Calculated properties

We ran r2SCAN+D3(BJ) on Te on the I site in PtBr₂I₂ [Cmmm, orthorhombic] (sublattice concentration 1/10) and found that its total magnetization of the cell is 1 Bohr magnetons and its maximum site-projected spin moment is 0.502 Bohr magnetons.
When Ti₄AlSb [C2/m, monoclinic] is calculated with vdW-DF2, the computed band gap is 0.00 eV.
We ran HSE06 on Mo on the Pt site in Ti₃Pt [Pm-3n, cubic] (sublattice concentration 1/8) and found that its density of states within about 0.4 eV of the Fermi energy is 0.899 states/eV per atom.
When a sheet of WMoVSe6 is calculated with BEEF-vdW, the electron affinity is 5.40 eV.
When the (10-10) face of Ru₃Co₂ [P-3m1, trigonal] (film 9.1 angstroms in thickness) is calculated with MACE-MPA-0 (machine-learned potential), the specific surface energy is 2.40 J m-2.
When Hg on the Au site (next to 2 Au, 3 In and 4 Sb) in Au₄In₃Sb [Pmm2, orthorhombic] (12.5% Hg substitution) is calculated with PBEsol (remark: doubtful), the density of states within about 0.4 eV of the Fermi energy is 0.375 states/eV per atom.
We ran HSE06 on a neutral U self-interstitial in UCd₂O₅ [C2/c, monoclinic] (32-atom simulation cell) (remark: doubtful) and found that its computed largest energy gap near the Fermi level is 1.142 eV.
We ran PBEsol on the (11-20) face of ordered In₀.₂₅Al₀.₇₅As₀.₇₅Sb₀.₂₅ [R3m, rhombohedral] (film 10.4 angstroms in thickness) and found that its electron affinity is 4.45 eV.